We ran LAK on r2SCAN geometries on a Zn atom (bonded to 4 O; 2.97 Å from the defect) at an O vacancy holding one H (charge -1; as H on metal; the missing O was bonded to 1 In, 1 Ga and 1 Zn; nearest metals Zn at 1.8 Å, In at 2.4 Å, Ga at 2.8 Å, In at 2.9 Å and Zn at 3.0 Å) in amorphous InGaZnO4 with a low mass density of 5.53 g cm⁻³ (remark: such values missed their lab check; a learned potential made the glass; metals trap two of the electrons, and in HSE06 such forms are almost never as stable as charge +1; includes a lasting rearrangement of the glass) and found that its quadrupole coupling C_Q of ⁶⁷Zn is 7.0 MHz.